Cu3Ag (P4/nmm) by G₀W₀@r²SCAN => lifetime of electrons at 2 eV by G0W0 12.2 fs, inelastic mean free path of electrons at 2 eV by G0W0 16.4 nm, inelastic mean free path of electrons at 5 eV by G0W0 2.9 nm, lifetime of holes at 2 eV by G0W0 22.5 fs, inelastic mean free path of holes at 2 eV by G0W0 2.5 nm
chalcopyrite-type CuPN2 by r²SCANh => calculated band gap 3.0 eV
BaSrDySbO6 (F-43m, No. 216), (311) slab by r2SCAN (remark: may be polar) => surface energy 1.5 J/m2
Na2Al2Te3S (C2, No. 5) by HSE06 => calculated least direct gap 3.29 eV
BaGa2SiS6 (P1, No. 1) by r²SCAN+rVV10 => density 3.64 g/cm³, energy above competing phases -18 meV/atom, cohesive energy 4.40 eV/atom; vs experimental value: BaGa2SiS6 (trigonal, R3): density = 3.622 g/cm³ (calculated from lattice parameters, X-ray)
CaTi2SnO6 (Amm2) by r²SCAN+rVV10 => bulk modulus 100 GPa
YGe3 (Cmcm, No. 63) by PBEsol => volume 20 Å³/atom
K4GeSe4 (P-43n, No. 218) by r²SCAN, of the electrons alone, at long wavelengths => birefringence 0.000, refractive index 1.916
ZrMnSi2 (Immm, No. 71) by r2SCAN => formation energy -0.6 eV/atom
Ca2YNbO6 (P21/c, No. 14), (111) slab by r2SCAN => surface energy 1.2 J/m2
Cs2TeS2 (Cmc21, No. 36) by r²SCAN, of the electrons alone, at long wavelengths => birefringence 0.427, refractive index 2.172
ZrSn2O6 (P-31m) by r2SCAN => density 6.41 g/cm³, energy above competing phases 99 meV/atom, cohesive energy 5.61 eV/atom
BiGa2S4 (P4/nnc, No. 126) by strained cells' stresses (r²SCAN) => longitudinal modulus, as AMSET was given it 51 GPa
CrIrO4 (Cmmm) by r2SCAN => depth of absorption at 30.4 nm by TDDFT 13.7 nm, depth of absorption at 58.4 nm by TDDFT 6.2 nm, reflectance at 30.4 nm by TDDFT 1.43 %, reflectance at 58.4 nm by TDDFT 13.4 %
lutetium sesquitelluride (Lu2Te3) (Fddd, No. 70) by G0W0 with spin-orbit coupling => calculated band gap 1.2 eV
YZnPO (R-3m, No. 166) by r2SCAN => calculated band gap 1.6 eV